{"compound": "HfS2(0001) grown on cubic ZnS(110), fit 3", "method": "r2SCAN+rVV10", "ideal work of separation (W_sep) [J/m^2]": 0.206, "closest atomic contact across the interface [Å]": 3.34, "interface dipole barrier [eV]": -0.0172}
{"compound": "RuAl(110) bonded to LaOCl(001) (matlockite structure)", "method": "r2SCAN+rVV10", "remark": "this method failed a lab check: a work of adhesion's change between two substrates", "separation work [J/m^2]": 0.560, "interfacial work of adhesion (bounded above by 2γ of the metal) [J/m^2]": 0.562, "contact angle [deg]": 142}
{"compound": "Cs2PbCl6(111) grown on ThSiO4(100)", "method": "r2SCAN+rVV10", "ideal work of separation (W_sep) [J/m^2]": 0.583, "closest atomic contact across the interface [Å]": 2.89, "interface dipole barrier [eV]": -1.11}
{"compound": "RbCl(100) grown on AgScSe2(10-10)", "method": "r2SCAN+rVV10", "ideal work of separation (W_sep) [J/m^2]": 0.268, "closest atomic contact across the interface [Å]": 2.48, "interface dipole barrier [eV]": -1.34}
{"compound": "Al(100) grown on Cu3Au(100)", "method": "r2SCAN+rVV10", "ideal work of separation (W_sep) [J/m^2]": 3.45, "closest atomic contact across the interface [Å]": 2.39, "V_CPD [eV]": -0.231}
{"compound": "Pt(110) grown on YSi(010)", "method": "r2SCAN+rVV10", "ideal work of separation (W_sep) [J/m^2]": 4.97, "closest atomic contact across the interface [Å]": 2.34, "V_CPD [eV]": 2.94}
{"compound": "Fe(110) grown on WN(0001), fit 3", "method": "r2SCAN+rVV10", "ideal work of separation (W_sep) [J/m^2]": 5.97, "closest atomic contact across the interface [Å]": 2.41, "V_CPD [eV]": -0.313}
{"compound": "Fe(100) grown on RbMnF3(100)", "method": "r2SCAN+rVV10", "remark": "this method failed a lab check: work of separation", "ideal work of separation (W_sep) [J/m^2]": 1.49}
{"compound": "Ti3B4(001) grown on Na2Te(110), fit 2", "method": "r2SCAN+rVV10", "remark": "this method failed a lab check: work of separation", "ideal work of separation (W_sep) [J/m^2]": 0.865}
{"compound": "Ni(001) on PbWO4(001) (scheelite structure)", "method": "r2SCAN+rVV10", "remark": "this method failed a lab check: a work of adhesion's change between two substrates", "separation work [J/m^2]": 1.36, "interfacial work of adhesion (bounded above by 2γ of the metal) [J/m^2]": 1.36, "contact angle [deg]": 122}
{"compound": "In(101) grown on MoN(11-20)", "method": "r2SCAN+rVV10", "ideal work of separation (W_sep) [J/m^2]": 2.04, "closest atomic contact across the interface [Å]": 2.27, "V_CPD [eV]": -0.160}
{"compound": "Li3As(0001) grown on Sb2Te3(0001)", "method": "r2SCAN+rVV10", "ideal work of separation (W_sep) [J/m^2]": 0.470, "closest atomic contact across the interface [Å]": 3.13, "interface dipole barrier [eV]": -1.23}